Simulation summary

crystal & symmetry & system & method & remark & highest optical phonon frequency at Γ [1/cm] \\
\hline
Ba$_{6}$Sr$_{2}$MgCa$_{3}$ & Imm2 & uniaxial strain ∥ [100]: +1.5%, transverse dimensions constant & PET-MAD-S 1.6 (machine-learned potential) & without LO-TO splitting & 124 \\
TiS$_{2}$ & Pca2$_{1}$ & - & MACE-MPA-0 (machine-learned potential) & without LO-TO splitting & 331 \\